Computed values

Ag8In7IrTe8Se8 [C2]
functional: r²SCAN+rVV10
D_calc: 6.21 g/cm³
energy above the convex hull of competing phases: 90 meV per atom
cohesive energy Ec: 3.22 eV/atom

CaCuSi2 (100) [P2_1/m]
functional: r2SCAN
meta-GGA (r2SCAN) adsorption energy for *F: -2.595 eV

Na3Sr9Ag2 [P-3m1]
functional: r2SCAN
modulus of rigidity (G): 7 GPa
Young's modulus: 17 GPa

Ag2HgGeTe4 [I-4]
functional: HSE06
calculated smallest direct gap: 0.51 eV
calculated band gap including spin-orbit coupling: 0.24 eV

Cu2ZnGeTe3S [Cm]
functional: HSE06+D3
average volume per atom: 23.9 Å^3/atom

RhBe16Sn15As32 [P2]
functional: r2SCAN
incompressibility: 69 GPa

PrAg3Te3 (10-11) [R-3]
functional: r2SCAN
surface energy σ: 0.31 J/m2

CaFeO2 [P-421m]
functional: r²SCAN, with HSE06's ε∞
highest zone-centre phonon wavenumber with the longitudinal-optical (LO) correction: 709 cm^-1